Calculated properties

P at the Σ7 (321)[-111] symmetric tilt grain boundary in bcc W, interstitial, 5.32 solute atoms per nm² by PBEsol+SOC + Landauer transport (remark: the same calculation in r2SCAN missed its lab check on pure metals' clean boundaries; may not be converged) => Δγ_GB (specific resistance change from the clean GB) 0.74 fΩ m², specific resistance (resistance × area) 2.03 fΩ m², mean probability of electron backscattering at the interface 61.1 %, Landauer conductance per unit cross-sectional area 0.3017 ×10¹⁵ S/m²
polar orthorhombic (Pca21) HfO2 with Dy on 12.5% of the cation sites and compensating vacancies on 3.12% of the O sites, stress-free, one quasi-random Hf28Dy4O62 cell, single domain, axis 1 the long one and 3 along the polarization as counted from fluorite by LDA (remark: not checked against measurements) => e33 -0.82 C/m2, e31 0.22 C/m2, e32 -0.99 C/m2, e15 0.33 C/m2, e24 0.79 C/m2
diamond cubic Si (Fd-3m), nitrogen interstitial migration, path: the lowest for long-range travel, charge -1 by HSE06 (remark: the same calculation in r2SCAN missed its lab check) => lowest principal value of the elastic dipole difference, saddle point minus orientation-averaged ground state (positive = expansive) -18.4 eV, intermediate principal value of the saddle-point elastic dipole tensor relative to the orientation-averaged ground state (positive = expansive) -4.0 eV, highest principal value of the activation elastic dipole tensor (saddle point minus orientation-averaged ground state, positive for expansion) 7.3 eV
perovskite CaTiO₃ with 3 Ti replaced by Sn in a supercell of 8 formula units, one quasi-random cell, stress-free, space group P1, pseudocubic axes a ≤ b ≤ c by LDA (remark: the same calculation in r2SCAN+rVV10 missed its lab check; the cell is polar, so this may be a frozen ferroelectric's response) => soft-mode frequency (E ∥ a) 75 cm-1, soft-mode frequency ω_s in the b direction 93 cm-1, polar soft-mode frequency ω_SM along c 112 cm-1, soft-mode fraction of the ionic dielectric constant along a 0.46, b-axis soft-mode contribution normalized to the b-axis ionic dielectric constant 0.44, ratio of the soft-mode dielectric strength to the ionic permittivity along c 0.32